Calculations on Cs2PtF6 (P-3m1) with HSE03 yield a calculated band gap of 4.7 eV.
With HSE12s, we obtain for a thin film exposing the (001) face of Ba2Sr2Zn (about 13 Å thick (on the ordered crystal's own axes), with Eu for the outermost Sr) a calculated band gap of 0.0 eV.